First-principles data

the gas-phase reaction Rh(MeCp)(cod) + H2 → RhH(cod) + MeCpH, cod: 1,5-cyclooctadiene; transition-state theory on ωB97M(2)//PBE0-D3(BJ) (remark: not checked against measurements; the saddle lies below the separated products; far from the other functionals; oxidative addition wasn't searched); log10 of the rate per molecule in s⁻¹ under 100 Pa of the co-reactant (200 °C): -16.0; log10 of the rate per molecule in s⁻¹ under 100 Pa of the co-reactant (300 °C): -11.9; log10 of the rate per molecule in s⁻¹ under 100 Pa of the co-reactant (400 °C): -9.5
gas-phase reaction WO2F2 + H2 → WO2HF + HF; transition-state theory on r²SCAN-D4//PBE0-D3(BJ) (remark: not checked against measurements); log10 of the rate per molecule in s⁻¹ under 100 Pa of the co-reactant (200 °C): -10.8; log10 of the rate per molecule in s⁻¹ under 100 Pa of the co-reactant (300 °C): -8.2; log10 of the rate per molecule in s⁻¹ under 100 Pa of the co-reactant (400 °C): -6.4
the gas-phase reaction HfI4 + H2O → HfI3(OH) + HI; transition-state theory on ωB97M(2)//PBE0-D3(BJ) (remark: not checked against measurements; the barrier from the reactants' complex may be much higher); log10 of the rate per molecule in s⁻¹ under 100 Pa of the co-reactant (200 °C): 0.3; log10 of the rate per molecule in s⁻¹ under 100 Pa of the co-reactant (300 °C): 0.8; log10 of the rate per molecule in s⁻¹ under 100 Pa of the co-reactant (400 °C): 1.3
gas-phase reaction WBr4 + H2 → WHBr3 + HBr; transition-state theory on ωB97M(2)//ωB97M-V (remark: not checked against measurements; oxidative addition wasn't searched); log10 of the rate per molecule in s⁻¹ under 100 Pa of the co-reactant (200 °C): -8.1; log10 of the rate per molecule in s⁻¹ under 100 Pa of the co-reactant (300 °C): -5.8; log10 of the rate per molecule in s⁻¹ under 100 Pa of the co-reactant (400 °C): -4.2
gas-phase reaction SnMe(NMe2)3 + H2O → Sn(NMe2)3(OH) + CH4; transition-state theory on ωB97M-V//PBE0-D3(BJ) (remark: not checked against measurements; the barrier from the reactants' complex may be much higher); log10 of the rate per molecule in s⁻¹ under 100 Pa of the co-reactant (200 °C): -12.8; log10 of the rate per molecule in s⁻¹ under 100 Pa of the co-reactant (300 °C): -10.1; log10 of the rate per molecule in s⁻¹ under 100 Pa of the co-reactant (400 °C): -8.2
the gas-phase reaction Ga(NMe2)3 + HF → GaF(NMe2)2 + HNMe2; transition-state theory on ωB97M(2)//PBE0-D3(BJ) (remark: not checked against measurements; the reactants first form a complex; the barrier from the reactants' complex may be much higher); log10 of the rate per molecule in s⁻¹ under 100 Pa of the co-reactant (300 °C): 6.6; log10 of the rate per molecule in s⁻¹ under 100 Pa of the co-reactant (400 °C): 6.0
gas-phase reaction V(OMe)4 + H2O → V(OH)(OMe)3 + MeOH; transition-state theory on CCSD(T)//PBE0-D3(BJ) (remark: not checked against measurements; the saddle lies below the separated products; the barrier from the reactants' complex may be much higher); log10 of the rate per molecule in s⁻¹ under 100 Pa of the co-reactant (200 °C): 0.0; log10 of the rate per molecule in s⁻¹ under 100 Pa of the co-reactant (300 °C): 0.4; log10 of the rate per molecule in s⁻¹ under 100 Pa of the co-reactant (400 °C): 0.8
the gas-phase reaction InH3 + H2S → InH2(SH) + H2; transition-state theory on ωB97M-V//PBE0-D3(BJ) (remark: not checked against measurements; the barrier from the reactants' complex may be much higher); log10 of the rate per molecule in s⁻¹ under 100 Pa of the co-reactant (200 °C): -0.9; log10 of the rate per molecule in s⁻¹ under 100 Pa of the co-reactant (300 °C): 0.0; log10 of the rate per molecule in s⁻¹ under 100 Pa of the co-reactant (400 °C): 0.6